First-principles data

ClLa4P2Se (P2/m) was studied in r2SCAN+rVV10, where its ε″ (interband, 3 eV) equals 4.2 and its ε″ (interband, 5 eV) equals 7.1. CoRuS4 (P21/c) was studied in DFT-r2SCAN, where its plasma energy equals 1.62 eV, its rms electron group velocity at EF equals 2.82 ×10⁵ m/s, its resistivity–mean free path product (ρλ) equals 55.4 ×10⁻¹⁶ Ω m², its lowest free-carrier plasma energy equals 1.43 eV, its largest principal value of ωp equals 1.81 eV and its product of resistivity and electron mean free path along the most favourable axis equals 47.5 ×10⁻¹⁶ Ω m². Within r2SCAN+rVV10, Br8Cd3Mg (R-3m) is found to have a formation energy from the elements of -1.2 eV atom⁻¹. Co9Cr2Ti (R3m) was studied in DFT-r2SCAN, where its Ti-site Vzz equals -0.94 ×10²¹ V/m², its asymmetry parameter of the electric field gradient at Ti equals 0.00, its unsigned quadrupole coupling constant (QCC) of Ti equals 5.61 MHz and its highest zero-field quadrupole resonance frequency of the Ti nuclei equals 1.20 MHz. K2OsBr2Cl4 (C2/m) was studied in r2SCAN+rVV10, where its calculated Eg equals 0.3 eV. Within DFT-r2SCAN, Nb2PtTa5 (C2/m) is found to have a density of states at the Fermi level with spin-orbit coupling of 0.77 per eV per atom and an atomisation energy per atom including spin-orbit effects of 7.12 eV atom⁻¹. SrZn5 (Pnma) was studied in DFT-r2SCAN, where its (ρλ)_max (worst transport axis) equals 20.5 ×10⁻¹⁶ Ω m². Within DFT-r2SCAN, CaCu2 (P6/mmm) is found to have an ε″ (interband, 3 eV) of 8.5 and an ε″ (interband, 5 eV) of 3.5. Within r2SCAN+rVV10, AtHK2 (Pnma) is found to have an average K Bader charge of 0.80 e, an average H Bader charge of -0.77 e and an average At Bader charge of -0.82 e. C18H14Cl2N2O2 (P-1) was studied in DFT-HSE06, where its calculated Eg^dir equals 4.23 eV and its calculated fundamental gap including spin–orbit effects equals 4.20 eV. Within DFT-r2SCAN, Zr6AuIn (P4/mmm) is found to have an average Bader volume of Zr of 19.1 Å3, an average Bader volume of Au of 29.8 Å3 and an average Bader volume of In of 28.4 Å3. eakerite (Ca2Al2SnSi6O18(OH)2·2H2O) was studied in r2SCAN + spin-orbit coupling, where its magnitude of the valence-band spin splitting equals 0.00 meV, its VB spin-splitting coefficient α equals 0.00 eV Å, its spin-orbit-induced spin splitting in the conduction band equals 0.00 meV and its linear spin-splitting coefficient of the conduction band equals 0.00 eV Å.